DFT results

Formula  Symmetry  Theory  Result
Co6Si2B  P-62m  DFT (r2SCAN)  B0 230 GPa
Ba2NiTaO6  Fm-3m  r²SCAN+U  spectral position of the reflectivity minimum 640 nm; reflectance at the dip 1 %
TaTc  Pm-3m  DFT (r2SCAN)  elastic modulus c11 536 GPa; elastic modulus c12 143 GPa; elastic modulus c44 115 GPa
Y2Pd4Ga3Sn  P-4m2  DFT (r2SCAN)  EFG Vzz (Y) 4.01 ×10²¹ V/m²; EFG asymmetry parameter η at the Y site 0.18; EFG Vzz (Sn) -9.74 ×10²¹ V/m²; EFG asymmetry parameter η at the Sn site 0.00